Simulation summary

Crystal & Symmetry & Functional & K_0 [GPa] \\
\hline
KBO2 & No. 227 & PET-OMat-S (machine-learned potential) & 149 \\
In6P2AsSb3 & No. 25 & DFT (r2SCAN) & 52 \\